1. Bi2GeRb4Sb2Sn3 [Cm, No. 8]: r2SCAN (remark: doubtful: the gap is so narrow that the bands may be inverted) harmonic average of the effective mass of holes over crystal directions 0.246 m_0
2. AlPbRe [P4/nmm, No. 129]: r2SCAN cell volume per atom 19 Å³/atom